Simulation summary

compound	symmetry	functional	result
C7H7N5S	C2/c	r2SCAN+rVV10	electrons per atom (filled shells, C 2p) 2.5; band centre from the valence band top (filled shells, C 2p) -5.42 eV; electrons per atom (filled shells, H 1s) 0.6; band centre from the valence band top (filled shells, H 1s) -6.79 eV; electrons per atom (filled shells, N 2p) 3.4; band centre from the valence band top (filled shells, N 2p) -5.43 eV
triclinic C₆H₁₁BrN₂O	P1̄, No. 2	r2SCAN+rVV10	electrons per atom (filled shells, N 2p) 3.8; band centre from the valence band top (filled shells, N 2p) -6.27 eV; electrons per atom (filled shells, Br 4p) 5.7; band centre from the valence band top (filled shells, Br 4p) -0.93 eV